amorphous In-Ga-Zn-O (In:Ga:Zn = 2:1:1), Zn atom (bonded to 3 O; to 4 O without the defect; 2.45 Å from the defect) at an O vacancy with one H 2.6 Å away (charge -1; as H on metal; the missing O was bonded to 2 In and 2 Zn; the metals nearest to the vacant site are Zn at 1.6 Å, In at 1.9 Å, In at 2.1 Å, Zn at 2.5 Å and Zn at 3.5 Å) / HSE06 on r2SCAN geometries (remark: such values missed their lab check; a learned potential made the glass; metals trap two of the electrons, and in HSE06 such forms are almost never as stable as charge +1) / electric quadrupole interaction constant C_Q(⁶⁷Zn) 55.0 MHz
clean (111) surface of iridium, band of the Al-Cl stretch of Cl bonded to Al and Ir (one mode per cell) at the reacting site after the step AlCl3 → AlCl2* + Cl*, 1.0 nm² cell / rev-vdW-DF2 (remark: not checked against measurements; the product may have lower forms) / IIR per cell (E ⊥ surface) 5.9 km/mol
indium zinc oxide (amorphous, 1 In per 3 Zn), H atom (neighbours Zn at 1.58 Å (which has 2 O), Zn at 2.07 Å (5 O); nearest O at 2.47 and 2.55 Å) at an O vacancy holding one H (charge -1; as H on metal; the missing O was bonded to 1 In and 3 Zn; nearest metals Zn at 1.3 Å, In at 2.0 Å, Zn at 2.1 Å, Zn at 2.3 Å and Zn at 3.1 Å) / LAK on r2SCAN geometries (remark: such values missed their lab check, which had only other elements; a learned potential made the glass; it may ionize in a larger cell; metals trap two of the electrons, and in HSE06 such forms are almost never as stable as charge +1) / ²H quadrupole coupling constant C_Q 0.060 MHz / quadrupole asymmetry parameter η 0.12
the gas-phase abstraction Hf(N(CH3)2)3Cp + CH3 → Hf(CH3NCH2)(N(CH3)2)2Cp + CH4 / ωB97M-V//ωB97X-D3(BJ) (remark: this method missed its lab check on transition metals' reaction enthalpies) / enthalpy change of the reaction at 298 K -72.5 kJ mol⁻¹ / reaction free energy ΔG at 100 °C and 1 bar -67.1 kJ mol⁻¹ / reaction free energy ΔG at 200 °C and 1 bar -66.1 kJ mol⁻¹ / reaction free energy ΔG at 300 °C and 1 bar -65.0 kJ mol⁻¹ / reaction free energy ΔG at 400 °C and 1 bar -63.9 kJ mol⁻¹
the reaction HfBr4(g) + 4 SiH2Cl2(g) → HfSi2(s) + 2 SiBr2(g) + 8 HCl(g) / optB88-vdW//rev-vdW-DF2 (remark: this method missed its lab check, putting depositions too far uphill) / ΔE_elec of reaction 10.04 eV / reaction free energy at 200 °C with each gas at 1 bar 6.74 eV / reaction free energy at 300 °C with each gas at 1 bar 6.10 eV / reaction free energy at 400 °C with each gas at 1 bar 5.46 eV
α-Al2O3 [R-3c], Mg on Al's site next to interstitial H, net spin 1 μB at charge +1 and 0 μB at charge 0, in a metastable form at charge +1 / DD-r2SCAN (remark: one charge is never the lowest (negative U); such values missed their lab check) / ħΩ (charge +1, +1/0 configuration coordinate) 54 meV / lattice relaxation energy in charge state 0, starting from the relaxed structure of charge state +1 1.89 eV / Huang–Rhys factor S for relaxation in charge state 0 from the geometry of charge state +1 28 / ħΩ (charge 0, +1/0 configuration coordinate) 60 meV / 0 K emission peak width (FWHM) for capture of a CBM electron by the +1 charge state 0.82 eV
amorphous In-Ga-Zn oxide (In:Ga:Zn = 2:3:1), O atom (bonded to 2 Ga and 1 Zn; 2.87 Å from the defect) at an O vacancy (charge 0; the missing O was bonded to 1 In and 2 Ga; nearest metals Ga at 1.5 Å, In at 1.9 Å, Ga at 2.4 Å, Ga at 3.3 Å and Ga at 3.7 Å) / HSE06 on r2SCAN geometries (remark: such values missed their lab check; a learned potential made the glass) / ¹⁷O quadrupolar coupling constant C_Q 5.48 MHz
lone P ad-atom on Rh(111) / PBEsol / closest Rh separation at the energetically most favourable adsorption site 2.23 Å / height h at the preferred adsorption site, above the top atom of the clean surface 1.62 Å / Bader charge in the ground-state adsorption site 0.19 e / abs(ms) of the adatom from Hirshfeld partitioning, lowest-energy adsorption site 0.00 Bohr magnetons / E_hcp − E_fcc -0.054 eV
alpha-cristobalite SiO₂(101) with mixed OSiMe3/OH termination (2.4 and 2.4 groups/nm², respectively), band of the symmetric C-H stretch of CH3 bonded to Si (3 modes per cell) at the reacting site before the step O-H* + HfCl4 → O-HfCl3* + HCl, 1.6 nm² cell / rev-vdW-DF2 (remark: not checked against measurements; one of several forms of this termination) / IIR per cell (E ⊥ surface) 4.8 km/mol
cubic Sc₂O₃, N_O-F_O pair, in its lowest form at each charge / r²SCAN (remark: not checked against measurements) / trace of the relaxation volume tensor for q = -1, EF at the VBM 6.6 Å³ / charge-state -1 relaxation volume, Fermi level pinned to the conduction band edge 5.3 Å³
Al₆Re [Cmcm], Vac_Al-Nᵢ pair, vacancy on the 8e Al site, in a hole beside the vacant site / LAK + defect scattering theory (remark: not checked against measurements; only the initial slope, as a whole at.% may add far less; another form may be the real one) / direction-averaged residual resistivity per atomic percent in the dilute limit 95.6 μΩ cm per at.%
ALD surface step MoCl₄* + Al* → MoCl₃* + AlCl* on Mo(321) with 5.4 nm⁻² of preadsorbed Al, 1.11 nm² cell / rev-vdW-DF2 (remark: this method missed its lab check on clean surfaces' barriers; the clean surface was searched harder than the layer; only an estimate, as no saddle converged) / TS energy shift, covered minus clean surface, gas-referenced 1.97 eV
O dangling bond with a single Si back-bond near the SiO₂/Si(110) interface, 5.7 Å into the amorphous SiO2 from interface 1, total charge 0, reaction: O-H → bare O + H on a nearby anion / HISS + transition-state theory with a kT/h prefactor (remark: one path at one site in one model; not checked against measurements) / base-10 logarithm of the zero-point-corrected forward rate in s⁻¹ at 125 °C -20.4 / base-10 logarithm of the zero-point-corrected forward rate in s⁻¹ at 400 °C -6.5
bare Nb(110), etch step NF3(g) → 3 F (each on 3 Nb) + N (on 3 Nb) (NF3 breaking its N-F bond), 1.23 nm² cell / RPBE//r2SCAN+rVV10 (remark: not checked against measurements) / E_ads of the reactant prior to reaction (more negative = stronger binding) 0.24 eV / energy change from the separated reactants to the product -12.94 eV
beta-Si₃N₄ (0001) surface, 6.0 NH₂/nm² + 6.0 NH/nm², reaction N-SiH2(NEt2)* + NH2 → N-SiH(NH2)(NEt2)* + H (ligand's substitution by a radical; following N-H* + SiH2(NEt2)2 → N-SiH2(NEt2)* + HNEt2; the grafted Si is bonded to one NH of the surface), 1.50 nm² cell / r2SCAN+rVV10 (remark: not checked against measurements; an electron probably moves on adsorption; the surface has already gained unpaired spins) / adsorption energy before reaction, E(adsorbed) − E(separated) -0.62 eV
Nb₄N₃ [I4/mmm], Auᵢ defect / PBEsol on r2SCAN geometries (remark: not checked against measurements) / solution energy of Au relative to bulk Au 5.06 eV
otherwise H-covered Si(110), band of the bend of SiH bonded to three Si (8 modes per cell) at the reacting site after the step GeCl4(g) → GeCl3* + Cl* (at two bonded surface atoms (bare Si and bare Si)), 1.3 nm² cell / PBEsol (remark: not checked against measurements; the product may have lower forms) / IIR per cell (E ⊥ surface) 2.8 km/mol
aqueous-phase reaction [Si(O)(OSiH₃)₃]⁻ + H₂O → [Si(O)(OH)(OSiH₃)₂]⁻ + SiH₃(OH), undissociated molecules at 1 mol/L in pure water, no explicit solvent / PBE0-D3(BJ)/SMD//B3LYP-D4 (remark: checked against only a few measurements) / reaction Gibbs energy ΔrG at 25 °C 9.4 kJ mol⁻¹
amorphous Ga₂O₃, O atom (bonded to 2 Ga; to 3 Ga without the defect; 2.72 Å from the defect) at an O vacancy (charge 0; the missing O was bonded to 3 Ga; nearest metals Ga at 1.4 Å, Ga at 1.5 Å, Ga at 2.3 Å, Ga at 3.3 Å and Ga at 3.3 Å) / r²SCAN (remark: not checked against measurements; a learned potential made the glass; with the core hole its sign may differ) / initial-state O 1s core-level shift (CLS) from the mean O binding energy in the defect-free film 0.47 eV / initial-state chemical shift of the O 1s XPS binding energy from the same atom's defect-free value 0.00 eV
AlN(10-10), with one OH on each top Al and one H on each top N, band of the Al-O stretch of OH bonded to Al (2 modes per cell) at the reacting site after the step O-H* + HfCl4 → O-HfCl3* + HCl, 0.9 nm² cell / PBEsol (remark: not checked against measurements; the product may have lower forms; rough, from few k-points) / in-plane IR intensity per cell (x + y) 49 km/mol
Zn on Hf's site near the interface of amorphous HfO2 on amorphous In3GaZn2O8, 2.0 Å into the amorphous HfO2 from interface 1, at a site bonded to 8 O / HSE06 (remark: one site in one model; a metastable level; includes a wider rearrangement of the stack; involves a charge at which the stack's own anions bond to each other; this method missed its lab check) / ε(+1/0) − E_VBM, a-In₃GaZn₂O₈ 0.69 eV / E_CBM(a-In₃GaZn₂O₈) − ε(+1/0) 1.57 eV / ε(+1/0) − E_VBM, a-HfO₂ 1.12 eV / E_CBM(a-HfO₂) − ε(+1/0) 4.43 eV
free-standing (001) slab of monoclinic (P21/c) HfO₂ with 6 cation layers, 2×1 cell, bare, doped with 2 Sc for Hf and 1 O vacancy per 53 Å² cell, dopants in the second cation layer / r2SCAN+rVV10 (remark: this method missed its lab check) / segregation energy from the film center, negative if favorable -0.125 eV per Sc
TiSi₂ [Cmcm], Mg_Ti defect / r²SCAN / Bader charge on Mg 1.65 e / local magnetic moment on Mg 0 Bohr magnetons / defect relaxation volume 6.0 Å³ / shortest Mg-Si interatomic distance 2.61 Å / shortest Mg-Ti interatomic distance 3.26 Å
an As vacancy near the interface of Al2O3 on In-terminated InAs(001), 2.0 Å into the InAs from interface 1, the upper cation-terminated (001) face of InAs against Al2O3, at a site bonded to 4 In / HISS (remark: one site in one model; includes a wider rearrangement of the stack; the defect moves or rebonds away from this site; a charge may be bound only by the small cell; the same calculation in HSE06 missed its lab check) / effective correlation energy U (negative for negative-U behavior), charge state -1 0.55 eV